Calculations on K3TaO8 (I-42m) (-1.5% biaxial strain in the (001) plane) with r2SCAN meta-GGA yield an a-axis lattice constant of 6.703 angstrom, a lattice constant c of 7.852 angstrom, a crystallographic density D_x of 4.012 g/cc, a mean distance to the closest neighbouring atom of 1.826 angstrom, a shortest K nearest-neighbour distance of 2.629 angstrom and a distance from potassium to the furthest atom in its first coordination sphere of 2.786 angstrom. Experimentally, unstrained K3TaO8 (K3CrO8 type, I-42m) has a = 6.79, c = 7.9 Å.